Simulation summary

| crystal | space group | case | functional | remark | result |
|---|---|---|---|---|---|
| Mo₄N₃ | No. 44 | Fᵢ center | r2SCAN | with one N atom pushed out of its site, with the framework broken | binding energy (BE) of one additional F atom -0.53 eV |
| InAl2N3 | P63mc | - | r2SCAN | - | mass density 4.84 g/cm3; formation energy with respect to competing phases 115 meV per atom; cohesive energy 5.00 eV per atom |